{"compound": "Rh(CO)(NO) → Rh(CO) + NO (gas phase)", "method": "ωB97M-V//ωB97X-D3(BJ)", "remark": "not checked against measurements; unsure, as CCSD(T) disagrees", "ΔE_diss(0 K) [eV]": 1.76}
{"compound": "gas-phase dissociation GeMe2F2 → GeMe2F + F", "method": "ωB97M-V//ωB97X-D3(BJ)", "remark": "not checked against measurements", "ΔE_diss(0 K) [eV]": 5.70}
{"compound": "CF2BrI → CF2Br + I (gas phase)", "method": "PBE0-D3(BJ)//ωB97X-D3(BJ)", "remark": "not checked against measurements", "ΔE_diss(0 K) [eV]": 1.99}
{"compound": "CrO2(OH) → CrO2 + OH (gas phase)", "method": "B2GP-PLYP-D3(BJ)//ωB97X-D3(BJ)", "remark": "not checked against measurements; the double hybrid and the other functionals disagree; spin-contaminated", "ΔE_diss(0 K) [eV]": 2.68}
{"compound": "the gas-phase dissociation c-C4F8O → C4F7O (SMILES F[C]1OC(F)(F)C(F)(F)C1(F)F) + F", "system": "parent molecule: octafluorotetrahydrofuran", "method": "ωB97M-V//ωB97X-D3(BJ)", "remark": "not checked against measurements", "ΔE_diss(0 K) [eV]": 5.22}
{"compound": "Sn(OH)4 → Sn(OH)3 + OH (gas phase)", "method": "ωB97M-V//ωB97X-D3(BJ)", "remark": "not checked against measurements", "ΔE_diss(0 K) [eV]": 3.74}
{"compound": "the gas-phase dissociation AlF3(PMe3) → AlF2(PMe3) + F", "method": "B2GP-PLYP-D3(BJ)//ωB97X-D3(BJ)", "remark": "not checked against measurements", "ΔE_diss(0 K) [eV]": 7.08}
{"compound": "gas-phase dissociation Te(OH)(OEt) → Te(OH) + OEt", "method": "ωB97M-V//ωB97X-D3(BJ)", "remark": "not checked against measurements; a structure keeps a stray imaginary mode", "ΔE_diss(0 K) [eV]": 2.28}